First-principles data

| compound | space group | case | theory | remark | E_form [eV per atom] | measured |
|---|---|---|---|---|---|---|
| Bi2O2Te | R-3m | - | SevenNet-0 (machine-learned potential) | doubtful: it includes the strain energy of another functional's geometry | -0.66 | - |
| Li4NBr | P-43m | - | PET-OMat-S (machine-learned potential) | - | -0.59 | - |
| Sn2SbVO6 | Amm2 | - | DFT (PBE) | - | -1.56 | - |
| AlSr4SbO8 | C2/m | - | vdW-DF-cx | doubtful: it includes the strain energy of another functional's geometry | -2.84 | - |
| ThCN | C2/m | - | r2SCAN meta-GGA | - | -1.18 | - |
| AgZr | R-3m | - | DFT (PBEsol) | - | 0.07 | - |
| Mn2Co4SnSb | R-3m | - | PET-OMat-S (machine-learned potential) | - | -0.12 | - |
| GeSb2Se2Te2 | - | sheet | rev-vdW-DF2 | - | -0.13 | - |
| WPbSe4 | P2/m | - | vdW-DF-cx | - | -0.24 | - |
| HgCdSeTe | P3m1 | - | PET-OMat-S (machine-learned potential) | - | -0.35 | - |
| Ni9Cr3O16 | P-4m2 | - | PBE+U | - | -1.41 | - |
| In2PtLi | Fm-3m | - | DFT-LDA | doubtful: it includes the strain energy of another functional's geometry | -0.56 | - |
| NiCoRuCu | F-43m | - | DFT (PBEsol) | - | 0.31 | - |
| NbWS2Te2 | P-6m2 | - | DFT (PBE) | doubtful: it includes the strain energy of another functional's geometry | -0.51 | - |
| La2ScAlO6 | P4/mmm | - | DFT (PBE) | - | -3.31 | - |
| PtTiSe4 | P2/m | - | PET-OMat-S (machine-learned potential) | doubtful: it includes the strain energy of another functional's geometry | -0.65 | - |
| A15 Ta3Ge | - | - | DFT (PBEsol) | - | -0.20 | - |
| AuInO | Cmme | - | PBE+D3 | doubtful: it includes the strain energy of another functional's geometry | -0.25 | - |
| Nb2TaCN2 | P-6m2 | - | rSCAN | doubtful: it includes the strain energy of another functional's geometry | -1.03 | - |
| HfMoNb2N4 | Pmm2 | - | DFT (PBE) | - | -1.18 | - |
| Ta2O5 | Pbam | - | r2SCAN meta-GGA | - | -3.00 | Ta2O5 (β): formation enthalpy -489 kcal/mol (powder, 298.15 K, combustion bomb calorimetry) |
| TaNbCSi | R3m | - | LAK | doubtful: it includes the strain energy of another functional's geometry | -0.36 | - |
| W3MoSe4Te4 | Pm | - | rev-vdW-DF2 | - | -0.33 | - |
| NbW3S8 | P-6m2 | - | DFT (PBE) | doubtful: it includes the strain energy of another functional's geometry | -0.90 | - |
| Pt3Co3Fe2 | P-4m2 | - | DFT (PBE) | - | -0.13 | - |
| ordered Sn0.5Ge0.25Si0.25 | Pmm2 | - | DFT (PBEsol) | - | 0.11 | - |
| MoTiN2 | P4/mmm | - | r2SCAN meta-GGA | - | -1.05 | - |
| L12 FeNi3 | Pm-3m | - | DFT (PBE) | doubtful: it includes the strain energy of another functional's geometry | -0.08 | - |
| Cd2HgS2Se | P3m1 | - | DFT-LDA | - | -0.50 | - |
| hexagonal ReB2 | - | - | SCAN | doubtful: it includes the strain energy of another functional's geometry | -0.39 | - |
| ZnPbSSe | R3m | - | DFT (PBE) | - | -0.52 | - |
| ordered InP0.75Sb0.25 | Amm2 | - | SevenNet-l3i5 (machine-learned potential) | - | -0.17 | - |